Simulation summary

crystal	symmetry	system	theory	remark	meta-GGA (r2SCAN) adsorption energy for *F [eV]
Ni2CrS4	Imma	(001) surface	r2SCAN	-	0.404
(100)-oriented α-molybdenum monoboride surface	-	slab: large	r2SCAN	-	-1.734
tungsten (W)	Im-3m, no. 229	(110) slab	r2SCAN	-	-1.209
CN<sub>5</sub>Zr<sub>6</sub>	C2/m, no. 12	-	r2SCAN	-	-2.506
CuGa<sub>3</sub>Zr<sub>2</sub>	Cm, no. 8	-	r2SCAN	−2.05 eV and −2.07 eV on other faces	-2.268
(211)-oriented Cu<sub>4</sub>Si<sub>2</sub>Zr surface	P4<sub>2</sub>/mnm, no. 136	-	r2SCAN	-	-1.782
Hf2Sb3Te	Cm	(20-1) surface	r2SCAN	-	-1.309
Ag<sub>4</sub>Zn<sub>2</sub>Zr<sub>3</sub>	Cccm, no. 66	-	r2SCAN	−2.44 eV and −2.22 eV on other faces	-2.495
(10-1)-oriented Nb<sub>3</sub>NiSi<sub>3</sub> surface	C2/m, no. 12	slab: large	r2SCAN	-	-1.85
(12-31)-oriented Ni<sub>12</sub>P<sub>7</sub>Sc<sub>2</sub> surface	P-6, no. 174	-	r2SCAN	-	-1.628
(10-11)-oriented Hf<sub>4</sub>N<sub>3</sub> surface	R3m, no. 160	-	r2SCAN	-	-3.291
(001)-oriented LiN<sub>4</sub>Ti<sub>4</sub> surface	I4/m, no. 87	slab: large	r2SCAN	-	-2.409
Ce2Mn2Co15	R-3m	(10-11) surface	r2SCAN	-	-2.026
(100)-oriented MgN<sub>4</sub>Zr<sub>3</sub> surface	I4/mmm, no. 139	-	r2SCAN	-	-2.236
(311)-oriented GaNi<sub>2</sub>O<sub>4</sub> surface	Fd-3m, no. 227	slab: large	r2SCAN	-	-0.274
(10-10)-oriented Co<sub>3</sub>GaZr<sub>2</sub> surface	P6<sub>3</sub>/mmc, no. 194	slab: large	r2SCAN	-	-2.48
HfTaB2	Amm2	(001) surface	r2SCAN	-	-2.719
(201)-oriented B<sub>2</sub>Cr<sub>3</sub> surface	P4/mbm, no. 127	-	r2SCAN	-	-1.418
Nb2AlC MAX phase	P63/mmc	(0001) surface, slab: large	r2SCAN	-	-2.22
Fe5GeB2	I4/mcm	(001) surface	r2SCAN	-	-0.598
Ta2NiRh5	Pbam	-	r2SCAN	-	-1.59
(013)-oriented C<sub>2</sub>HfZr<sub>2</sub> surface	Fddd, no. 70	slab: large	r2SCAN	-	-2.769
(001)-oriented GeHfSe surface	P4/nmm, no. 129	-	r2SCAN	-	-0.981
(10-12)-oriented Pt<sub>2</sub>SiTi surface	P6<sub>3</sub>/mmc, no. 194	-	r2SCAN	-	-2.70
(111)-oriented Co<sub>8</sub>LaSi<sub>5</sub> surface	I4/mcm, no. 140	slab: large	r2SCAN	-	-1.824
(111)-oriented L12 Al<sub>3</sub>Ho surface	-	-	r2SCAN	-	-2.034
(11-1)-oriented NiPdSi<sub>2</sub> surface	P2<sub>1</sub>/m, no. 11	slab: large	r2SCAN	-	-1.321
(010)-oriented Ca<sub>3</sub>Cu<sub>4</sub> surface	Cmcm, no. 63	-	r2SCAN	-	-3.012
(11-2)-oriented CuGe<sub>4</sub>Hf<sub>4</sub> surface	C2/m, no. 12	-	r2SCAN	-	-1.95
La2Ni2Cd	Cmmm	(010) surface	r2SCAN	-	-2.607
Hf<sub>3</sub>NZr<sub>6</sub>	Cmc2<sub>1</sub>, no. 36	-	r2SCAN	−3.30 eV and −2.58 eV on other faces	-3.285
CoGa2Al6	P-62m	(10-10) surface	r2SCAN	-	-2.164